DFT results

With r2SCAN meta-GGA, we obtain for monoclinic Zr8C4N3 [#12] a resistivity times mean free path along worst axis of 24.0 ×10⁻¹⁶ Ω m².
With r2SCAN meta-GGA, we obtain for BaCo2S3 [Cmcm] an energy above hull of 55 meV/atom, a cohesive energy of 4.49 eV/atom and a density of 4.40 g/cm³.
Calculations on monoclinic InIrLa4 [#15] with r2SCAN meta-GGA yield a resistivity times mean free path along worst axis of 43.9 ×10⁻¹⁶ Ω m² and a spin polarisation of current of 9 %.
With r2SCAN meta-GGA, we obtain for orthorhombic RuLa3Ba [#38] a volume of 39.1 Å³ per atom.
With r2SCAN meta-GGA, we obtain for orthorhombic Ag3YCa2 [#65] an absorption of a small sphere in water (400 to 700 nm) of 44 μm²/μm³ and an absorption of a small sphere in water (700 to 1350 nm) of 7.0 μm²/μm³.
Calculations on hexagonal CoLa3SiS7 [#173] with r2SCAN meta-GGA yield an electrons per atom (filled shells, S 3p) of 4.7 and a band centre from the valence band top (filled shells, S 3p) of -3.82 eV.
With r²SCAN+U, we obtain for triclinic KVC2O6 [#2] a volume of 12.2 Å³ per atom.
With r2SCAN meta-GGA, we obtain for monoclinic Al3Ir2Sr2 [#12] a shear modulus of 40.2 GPa, a Young's modulus of 103 GPa, a Poisson ratio of 0.28, a density of 6.97 g/cm³, a hydrostatic bulk modulus of 74.5 GPa and a universal anisotropy index of 1.3.